DFT results

- Zn2Li2RbCsO4 (#21): AM05+U me* 0.33 m_e
- Cd2CaGeSi (#107): PBEsol atomic volume 21.6 A^3/atom
- MgZnSe2 (P-4m2), at 4 GPa: LDA atomic volume 22.6 A^3/atom
- Al2Ga2As3Sb (#42): GFN1-xTB (tight binding) bulk elastic modulus 61 GPa